First-principles data

When Y on Al's site next to Zn on Al's site in wurtzite AlN [P63mc] (charge +1, spin 1, about C1 symmetry, nucleus: Al with 4 N at 1.85 to 1.88 Å, 1.87 Å from the atom with the most spin) is calculated with DFT-HSE06 (remark: the isotropic part lacks core polarization), the smallest-magnitude principal component of A(²⁷Al) is -11.8 MHz, the intermediate-magnitude principal value of the ²⁷Al hyperfine tensor is -12.8 MHz and the largest-magnitude principal value of the ²⁷Al hyperfine tensor is -13.3 MHz.
When Hf on Al's site next to a vacancy of O in alpha-Al2O3 [R-3c] (charge -1, spin 1, about C1 symmetry, nucleus: Al with 5 O at 1.83 to 2.07 Å, 2.65 Å from the atom with the most spin, mean of 2 alike) is calculated with DFT-HSE06 (remark: the ground state is unsure; the isotropic part lacks core polarization), the smallest-magnitude principal component of A(²⁷Al) is 141 MHz, the intermediate-magnitude principal value of the ²⁷Al hyperfine tensor is 144 MHz and the largest-magnitude principal value of the ²⁷Al hyperfine tensor is 168 MHz.